Q: What does DFT-r2SCAN give for As1 La2 Ni8 in Amm2?
A: The atomic volume is 14.9 Å³ per atom.

Task: estimate the r2SCAN+rVV10 result for Ba2 Bi4 In3 in Cmce.
Answer: ρλ product along the least favorable axis 76.0 ×10⁻¹⁶ Ω m²

Task: estimate the DFT-r2SCAN result for Ca3ZnGe5O14 in P321.
Answer: ∂E_g/∂p 18.3 meV/GPa, theoretical derivative of the band gap with respect to ln V -1.87 eV, theoretical volume deformation potential of the minimum direct band gap -1.80 eV and hydrostatic bulk modulus 102 GPa

Task: estimate the DFT-r2SCAN result for Ca3 Tl5 in Cmcm.
Answer: ε_1 at 633 nm -16 and imaginary part of the dielectric function at 633 nm 15

Q: What does DFT-HSE06 give for Ga2 In1 Sb3 in Cc?
A: The theoretical smallest valence-to-conduction band separation at the same k-point is 0.65 eV, the theoretical E_g^SOC is 0.40 eV and the theoretical min. direct gap (incl. SOC) is 0.40 eV.

Task: estimate the DFT-r2SCAN result for Sc8FeGa3 in P63mc.
Answer: orbital-resolved DOS at E_F for Sc 3d (eV⁻¹ per Sc atom) 0.70, orbital-resolved DOS at E_F for Fe 3d (eV⁻¹ per Fe atom) 0.50, orbital-resolved DOS at E_F for Ga 4s (eV⁻¹ per Ga atom) 0.012 and orbital-resolved DOS at E_F for Ga 4p (eV⁻¹ per Ga atom) 0.22

Task: estimate the r2SCAN+rVV10 result for Ag3 Nb1 S2 Te2 in Cmm2.
Answer: Te 5p PDOS per atom integrated over occupied states 4.4, centre of gravity of the occupied Te 5p states with respect to the top of the valence band -2.54 eV, S 3p PDOS per atom integrated over occupied states 4.6 and centre of gravity of the occupied S 3p states with respect to the top of the valence band -3.58 eV

Task: estimate the DFT-r2SCAN result for MgRuPtGa in F-43m.
Answer: electronic density of states at the Fermi level N(E_F) 0.30 per eV per atom

Q: What does DFT-r2SCAN give for tavorite-type LiMg(SO4)F?
A: The theoretical smallest valence-to-conduction band separation at the same k-point is 7.06 eV.

Q: What does r2SCAN+rVV10 give for Cl8 Np2 O1 in Immm?
A: The formation energy is -1.99 eV atom⁻¹.

Task: estimate the r2SCAN+rVV10 result for K3Y2InS6 in C2/m.
Answer: In–S nearest-neighbor distance 2.69 Å, Y–S nearest-neighbor distance 2.75 Å and K–S nearest-neighbor distance 3.14 Å

Q: What does DFT-r2SCAN give for Co8 La1 Si5 in I4/mcm?
A: The atomic volume is 12.5 Å³ per atom.